Simulation summary

DD-PBE0 on HSE06 geometries predicts that a Li–vacancy defect pair (Li_Al–Va_N) in wurtzite AlN [No. 186] (charge 0, spin 1/2, about Cs symmetry) has a summed spin population Σρ(Al) of 0.66 electrons, a summed spin population Σρ(Li) of 0.08 electrons and a summed spin population Σρ(N) of 0.27 electrons. r2SCAN on HSE06 geometries gives Os replacing Al (Os_Al) in alpha-Al2O3 [No. 167] (charge 0, spin 1/2, about C3 symmetry) a summed spin population Σρ(Al) of 0.01 electrons, a summed spin population Σρ(O) of 0.22 electrons and a summed spin population Σρ(Os) of 0.77 electrons.